Computed values

Compound; Space group; Theory; Elastic stiffness C24 [GPa]; Elastic stiffness C25 [GPa]; Elastic stiffness C26 [GPa]; Elastic stiffness C34 [GPa]; Elastic stiffness C35 [GPa]; Elastic stiffness C36 [GPa]
Er(ClO4)3·H2O; P-1; r2SCAN; -6.6; 0.8; -7.7; -15.1; 3.3; -7.6